Simulation summary

crystal	space group	functional	result
monoclinic Ga2TeS2	Cc	r2SCAN+rVV10 shifted to the HSE06 gap	calculated onset–gap separation (E_onset − E_gap) 0.08 eV; direct absorption onset at α = 10 μm⁻¹ 3.31 eV; direct absorption coefficient at 589 nm 0.00 per μm; ideal solar cell efficiency for a 0.5 μm thick absorber with direct absorption only 7.1 %
C12H8F2N2	P21/c	r2SCAN+rVV10	formation energy -0.10 eV per atom
tetragonal PdAg5Au4	P4/mmm	r²SCAN	CIE 1976 lightness 89; a* -3; b* coordinate in CIELAB colour space 23; CIELAB chroma C* 23
tetragonal LaCo2Sn2	P4/nmm	r²SCAN	highest spin moment in any atom-centred sphere 1.66 Bohr magnetons